Computed values

Cu$_{13}$Sr$_{2}$Y$_{2}$ [#166], (0001)-oriented surface / PBE / work function φ: 2.17 eV
Ba$_{2}$Pd$_{6}$Sb [#12], (001)-oriented surface / r²SCAN / work function φ: 2.79 eV
MoNi4 [I4/m], (121) surface, no spin / r2SCAN+rVV10 / work function φ: 5.13 eV
AsNbS$_{2}$ [#166], (0001)-oriented surface / r2SCAN+rVV10 / work function φ: 6.23 eV
CuNb$_{3}$Ru$_{2}$Sn$_{3}$ [#44], (010)-oriented surface / r²SCAN / work function φ: 4.48 eV
B2 GaRu, (111)-oriented surface / r²SCAN / work function φ: 4.82 eV
Mo5N6 [P63/mcm], (11-20) surface / r²SCAN / work function φ: 3.95 eV
LaRhSi [#198], (100)-oriented surface / r²SCAN / work function φ: 3.24 eV
FeRuSiTi [#216], (110)-oriented surface, nonmagnetic calculation / r²SCAN / work function φ: 4.38 eV
hcp Ag, (10-10)-oriented surface / r²SCAN / work function φ: 4.38 eV [measured: Ag (Fm-3m): work function 4.64 eV]
Hf2ReAl [Fm-3m], (210) surface / r2SCAN+rVV10 / work function φ: 4.01 eV
K$_{2}$NiP [#63], (100)-oriented surface / r²SCAN / work function φ: 1.56 eV